optB88-vdW predicts that a neutral copper monovacancy (V_Cu) (next to 3 Al, 1 Co, 3 Cu and 4 Hf) in Hf₂CoCu₃Al₂ (space group P3m1, No. 156) (supercell of 32 atoms) has a density of states within about 0.4 eV of the Fermi level of 0.565 states/eV per atom.

r²SCAN predicts that TlTe (space group C2/c, No. 15) (remark: doubtful) has a density of states within about 0.4 eV of the Fermi level of 0.304 states/eV per atom.